According to HSE06, Sn<sub>2</sub>GeSi<sub>4</sub>C<sub>3</sub> in No. 8 (remark: doubtful: it includes the strain energy of another functional's geometry) has a mixing enthalpy with respect to Cm Sn<sub>3</sub>Si<sub>4</sub>C<sub>3</sub> and Cm Ge<sub>3</sub>Si<sub>4</sub>C<sub>3</sub> of -4.091 meV per atom.
According to HSE12, SnGe2Si4C3 in Cm (remark: doubtful: it includes the strain energy of another functional's geometry) has a mixing enthalpy with respect to Cm Sn<sub>3</sub>Si<sub>4</sub>C<sub>3</sub> and Cm Ge<sub>3</sub>Si<sub>4</sub>C<sub>3</sub> of 8.234 meV per atom.